DFT results

r²SCAN molecular dynamics predicts that the recoil ejection of SiH from the surface of Si(100)-(2×1), with one H on each dimer atom (kick 50° from the outward normal at a random open azimuth to the group SiH as a whole, which has 3 Si-Si bonds to the surface and whose Si lies 1.39 Å below the highest atom, 1.18 nm² cell at 0 K, one trajectory after a recoil of 10.14 eV, the departing fragment being the kicked atoms with any ligands that hung on them, less any that have broken away) has a normal-component kinetic energy of the leaving fragment at 155.13 fs of 0.06 eV and a normal-component kinetic energy of the leaving fragment at 259.48 fs of 0.07 eV.
HSE gives the Nb_Hf–Hᵢ complex in m-hafnium oxide (in its lowest form at each charge) (remark: the supercell may bias an open shell's anisotropy; not checked against measurements) a (+1/0) charge transition level above the VBM at -1.5% hydrostatic volume change of 3.568 eV, a (+1/0) charge transition level above the VBM at +1.5% hydrostatic volume change of 3.607 eV, a thermodynamic transition level ε(+1/0) relative to the valence band maximum under -2% biaxial strain in the (001) plane of 3.670 eV, a thermodynamic transition level ε(+1/0) relative to the valence band maximum under +2% biaxial strain in the (001) plane of 3.551 eV, a defect level E(+1/0) − E_v, uniaxially stressed along [100] to -1% strain of 3.588 eV and a defect level E(+1/0) − E_v, uniaxially stressed along [100] to +1% strain of 3.562 eV.
PBEsol on rescaled r²SCAN geometries gives cleavage through a sheet of Cr on Mo sites in the (001) plane of MoSi2 (space group I4/mmm) (C11b structure, 2.44 Cr per nm² or 1 per 4 primitive cells of the plane, neutral cell, cut between atomic planes 1.33 Å apart, with Si outermost on both sides) (remark: not checked against measurements) a change in relaxed ideal work of fracture per Cr atom (energy at the new surface minus that in the bulk, negative if embrittling) of -0.14 eV, a relaxed (W_sep − W_sep,pure)/W_sep,pure of -1.0 % and a relaxed work of separation W_sep (both surfaces combined) of 5.22 J/m².
HSE06 on r²SCAN geometries gives an In atom (bonded to 6 O; 2.69 Å from the defect) at interstitial H (charge -1; as H on metal; nearest metals Ga at 1.6 Å, In at 2.0 Å, Ga at 2.7 Å, In at 2.7 Å and Ga at 3.3 Å) in indium gallium oxide (amorphous, 1 In per 1 Ga) (remark: such values missed their lab check, which had only other elements; a learned potential made the glass; usually not the lowest form at this charge) a ¹¹⁵In NQCC (C_Q) of 195 MHz.
HSE06 ΔSCF on r²SCAN+rVV10 geometries gives a surface As atom (bonded to 3 Ga, and to C of the adsorbate; 0.5 Å below the adsorbate-free surface's top heavy atom) beside intact adsorbed hexafluorobutadiene on bare GaAs(110) (coverage 0.74 per nm²) (remark: its lab check passed, but had no case like this) an As 3d5/2 core-level shift with respect to the substrate line of 0.79 eV.
HSE06-D3(BJ)//r²SCAN+rVV10 gives the reaction Al* + 3 HCl(g) + THF(g) → Al vacancy holding 3 H + AlCl3(THF)(g) at a top Al atom (originally bonded to 3 O) on bare α-Al2O3(0001) (1.37 nm² cell) (remark: not checked against measurements) an energy of the overall reaction per atom removed of -2.79 eV.
r²SCAN+rVV10 predicts that the reaction CH3(g) + H* → CH4(g) (abstraction by a radical) at a surface N atom on hydrogen-terminated GaN(0001̄) surface (H on three top atoms in four, 1.05 nm² cell) has a R(C-H) in the transition-state geometry, new bond of 1.31 Å, a d(N–H) at the TS (bond cleaved) of 1.28 Å and a lower bound on the imaginary frequency of the transition state of 1482 cm⁻¹.
rev-vdW-DF2 gives the band of the O-H stretch of weakly hydrogen-bonded OH bonded to Si (the lower in wavenumber of 2 such; one mode per cell) at the reacting site after the step O-MoOCl3* + H → O-MoOCl2* + HCl (earlier: MoOCl4 binds at O-H and loses Cl as HCl) on hydroxylated (101) face of α-cristobalite SiO₂ with 4.9 OH nm⁻² present as single silanols (1.6 nm² cell) (remark: such values missed their lab check in r2SCAN+rVV10; the product may have lower forms) a ν̃_harm of 3515 cm⁻¹.
r²SCAN predicts that an O atom (bonded to 1 In and 2 Ga; 3.43 Å from the defect) at interstitial H (charge -1; as H on metal; nearest metals Ga at 1.8 Å, In at 2.0 Å, In at 2.1 Å, Ga at 3.0 Å and Ga at 3.6 Å) in indium gallium oxide (amorphous, 1 In per 2 Ga) (remark: such values missed their lab check; a learned potential made the glass; usually not the lowest form at this charge) has a C_Q(¹⁷O) of 5.09 MHz and an electric-field-gradient (EFG) asymmetry η of 0.35.
r²SCAN with half a core hole gives an O atom (of a hydroxyl; neighbours In at 2.15 Å (which has 6 O), In at 2.17 Å (5 O), In at 2.40 Å (6 O); H at 0.994 Å; 0.99 Å from the defect) at interstitial H (charge +1; as a hydroxyl; nearest metals In at 2.6 Å, Ga at 2.6 Å, In at 2.7 Å, In at 3.1 Å and In at 3.2 Å) in amorphous indium gallium zinc oxide with an atomic ratio of In:Ga:Zn = 2:1:3 (1 eV broadening, energy scale calibrated to ZnO's measured peak) (remark: such values missed their lab check; a learned potential made the glass; includes a lasting rearrangement of the glass) a X-ray absorption onset E_onset at the O K edge (0.25 Mb criterion) of 533.12 eV, a center of gravity of the O K-edge absorption from 528 to 548 eV of 540.18 eV, an O K-edge XAS peak position (1st of 3 peaks) of 534.3 eV, an energy of the 2nd of 3 peaks in the O K-edge XANES of 535.8 eV and a position of the 3rd of 3 oxygen K-edge X-ray absorption peaks of 540.5 eV.
r²SCAN molecular dynamics gives the recoil ejection of O from the surface of (101̄0) surface of ruthenium, initially bare, with 13.1 oxygen atoms added per square nanometer (kick along the outward normal to the O atom, which has 2 O-Ru bonds to the surface and is outermost, 0.92 nm² cell at 0 K) (remark: this method missed its lab check on differences between elements' cohesive energies) a threshold recoil energy E_th of 4.92 eV and a recoil threshold in units of the frozen-atom removal energy of 1.03.
optB86b-vdW predicts that a parallel bilayer of CdI2-type ZnBr2 midway between AbC AbC and AbC BcA stacking (sites lettered from the bottom, anions in capitals) (remark: not checked against measurements; sensitive to the choice of valence shells) has a total energy referenced to the AbC AbC stacking order of 12.60 meV per unit cell and a vdW gap d_vdW (atomic plane to atomic plane) of 3.352 Å.
DD-PBE0 on HSE06 geometries predicts that the B_Si–F_O complex in hafnon (hafnium silicate) (charge +1, spin 1/2, about Cs symmetry, nucleus: O with 1 Si at 1.63 Å and 2 Hf at 2.09 to 2.34 Å, 2.85 Å from the atom with the most spin, mean of 2 alike) (remark: the sign means little, as η is near 1) has an oxygen-17 quadrupole coupling constant (QCC) of 2.80 MHz.
r²SCAN gives the Ga_Zn–v_Zn complex in IGZO (space group P2/m, No. 10) (with its cations ordered, net spin 1 μB at charge +2 and 0 μB at charge +1) (remark: one charge is never the lowest (negative U); from an extrapolated curve; such barriers missed their lab check, and real ones can be far lower) a height of the crossing point above the initial-state minimum in the configuration coordinate diagram, electron capture at q = +2 of 0.03 eV, an E_b (Marcus), electron capture, q = +2 of 0.07 eV, an E_b,p (classical, CC diagram, q = +1 before capture) of 0.24 eV and an E_b (Marcus), hole capture, q = +1 of 0.25 eV.
HSE06 ΔSCF on r²SCAN+rVV10 geometries gives an In atom (in CH3In; bonded to C, and to C and Si of the surface) of reacted InMe3 (split into CH3In (on C and Si), CH3 (on Si) and CH3 (on C)) on non-passivated (112̄0) surface of 4H-SiC (coverage 0.93 per nm²) (remark: its lab check passed, but had no case like this; its calibration, in a metal, may not carry over; other products may be lower) a BE(In 3d5/2) relative to E_vac of the surface prior to adsorption (single-line experimental calibration) of 449.50 eV.
r²SCAN gives O diffusion along the Σ7 (321)[-111] symmetric tilt grain boundary in fcc Ir (remark: this method missed its lab check) a diffusion barrier of interstitial O along [1̄11] of 1.00 eV and a diffusion barrier of interstitial O along [14̄5] of 1.35 eV.
r²SCAN predicts that diffusion of the Ti vacancy along the Σ13 (510)[001] symmetric tilt grain boundary in rock-salt TiN (remark: not checked against measurements) has a ΔE_seg (reference: same defect in bulk TiN, negative = segregation favored) of -0.50 eV.
rev-vdW-DF2 predicts that scission of surface-bound CH₃NCH₂ into surface-bound CH₃N and CH₂ on the Co/Si termination of CoSi₂(110) (remark: not checked against measurements) has an energy change of the surface reaction, each species adsorbed on its own of -0.74 eV.
DD-PBE0 on HSE06 geometries gives the Be_Ga–Be_Ga complex in beta-gallium oxide (charge -1, spin 1/2, on the Ga site with 4 O at a mean 1.84 Å and the Ga site with 4 O at a mean 1.84 Å, about Cs symmetry) an integrated spin density summed over all Be sites of -0.02 electrons, an integrated spin density summed over all Ga sites of -0.01 electrons and an integrated spin density summed over all O sites of 1.03 electrons.
r²SCAN+rVV10 gives Cu₂O(111) (initially clean) + 2.4 HCl(ads) per nm² (1.24 nm² cell) (remark: a rebuilt layer, which a real surface needn't reach) a highest occupied state of the slab's upper half relative to the vacuum level of -4.95 eV and a conduction band edge of the slab's upper half on the absolute (vacuum) scale of -3.60 eV.
r²SCAN on r²SCAN+rVV10 geometries gives a free-standing (001) film of 6 cation layers cut from antipolar orthorhombic (Pbca) ZrO2 (indexed on a 10.1 × 5.3 × 5.1 Å cell, bare, doped with 2 N for O and 1 O vacancy per 53 Å² cell, dopants in the middle layers) (remark: not checked against measurements; the doped film is only metastable; includes a rearrangement of a face) an energy to dissolve nitrogen, consuming NH₃ and producing H₂O of 3.010 eV per N and an abs. change in face-to-face E_vac offset (doped vs. undoped) of 0.76 eV.
LAK ΔSCF on r²SCAN geometries gives the metal atom (of those within 4 Å) whose 1s level changes most at interstitial H (charge +1) in amorphous indium gallium zinc oxide with an atomic ratio of In:Ga:Zn = 1:3:6 (remark: not checked against measurements; a learned potential made the glass; some sites include a lasting rearrangement of the glass) a Ga 2p XPS BE shift variability between sites where the probed atom is Ga (1 SD, n = 6) of 0.19 eV.
RPBE at r²SCAN's lattice predicts that Na_Zn in wurtzite zinc oxide (charge -1, C3v symmetry, atom: the defect's Na, with 4 O as neighbours) has an Einstein frequency along the stiffest axis (all other atoms fixed) of 302 cm⁻¹.
rev-vdW-DF2 gives CCCO* → C2* + CO* on Rh(100) (remark: not checked against measurements) an energy change of the surface reaction, each species adsorbed on its own of -0.39 eV.
transition-state theory with Eckart tunneling on PBE0-D3(BJ)//ωB97X-D3(BJ) gives the gas-phase ligand exchange GaHF2 + SiH4 → GaH2F + SiH3F (remark: not checked against measurements) a log10 of the high-pressure-limit rate constant (cm³ molecule⁻¹ s⁻¹) at 100 °C of -15.9, a log10 of the high-pressure-limit rate constant (cm³ molecule⁻¹ s⁻¹) at 200 °C of -15.3, a log10 of the high-pressure-limit rate constant (cm³ molecule⁻¹ s⁻¹) at 300 °C of -14.9 and a log10 of the high-pressure-limit rate constant (cm³ molecule⁻¹ s⁻¹) at 400 °C of -14.5.
rev-vdW-DF2 predicts that the reaction 2 NiCp2(g) + 3 Al(CH3)3(g) + 13/2 H2(g) → Ni2Al3(s) + 4 CpH(g) + 9 CH4(g) (remark: this method missed its lab check, putting depositions too far uphill) has an electronic energy of reaction of -10.98 eV, a reaction free energy at 200 °C with each gas at 1 bar of -10.11 eV, a reaction free energy at 300 °C with each gas at 1 bar of -10.14 eV and a reaction free energy at 400 °C with each gas at 1 bar of -10.13 eV.
HSE06 ΔSCF on r²SCAN+rVV10 geometries predicts that a Hf atom (bonded to 4 N, and to O of the surface) of intact adsorbed Hf(NEtMe)4 on pristine bixbyite-type In₂O₃(111) (coverage 0.56 per nm²) (remark: its lab check passed, but had no case like this; its calibration, in a metal, may not carry over; less sure for a transition metal in a compound) has a BE(Hf 4f7/2) relative to E_vac of the surface prior to adsorption (single-line experimental calibration) of 20.87 eV.
transition-state theory on RPBE//r²SCAN+rVV10 predicts that the ligand transfer F* + SOCl2 → Cl* + SOFCl, which hands Cl to a top Al atom (originally bonded to 5 F) on α-AlF3(01-12) at its fivefold site (1.92 nm² cell) (remark: r2SCAN+rVV10 missed its lab check on barriers; a higher saddle may lie on the way; a lower path may exist; the barrier may be largely the molecule's release from another site) has a log10 of the reaction rate per free site (s⁻¹) from the gas at 1 Torr and 250 °C of -10.1, a log10 of the reaction rate per free site (s⁻¹) from the gas at 1 Torr and 350 °C of -8.3, a log10 of the surface reaction rate constant in s⁻¹ at 150 °C, from the adsorbed state of -3.6, a log10 of the surface reaction rate constant in s⁻¹ at 250 °C, from the adsorbed state of -0.4 and a log10 of the surface reaction rate constant in s⁻¹ at 350 °C, from the adsorbed state of 1.8.
PBEsol on r²SCAN geometries predicts that Cr_Nb in niobium (space group Im3̄m, No. 229) (remark: not checked against measurements) has an E_sol(Cr) vs. bulk Cr of 0.60 eV.
r²SCAN+rVV10 gives Cs single atom + 2 V_Se (adjacent, both top layer) in free-standing 1H-WSe₂ monolayer (where it lands from below) (remark: this method missed its lab check) an out-of-plane position relative to the sheet center plane of -4.60 Å.
HSE gives N_O near the a-Al₂O₃/a-InGaZn₄O₇ interface (2.2 Å into the amorphous InGaZn4O7 from interface 1, at a site bonded to 4 Zn) (remark: one site in one model; this method missed its lab check) an isotropic hyperfine coupling constant A_iso of the 14N nucleus with the most spin density, charge state +4 of 47.8 MHz.
r²SCAN+rVV10 predicts that a slab model of the monoclinic Hf₀.₅Zr₀.₅O₂ (001) surface (P21/c, free-standing, 6 cation layers) (Hf and Zr in alternate planes, 2×1 cell, bare, doped with 2 Nd for Hf and 1 O vacancy per 53 Å² cell, dopants in the middle layers) (remark: not checked against measurements; its sign can depend on which middle layer the dopants took) has a change in vacuum level difference upon doping (initially higher-E_vac face minus initially lower-E_vac face) of -0.28 eV.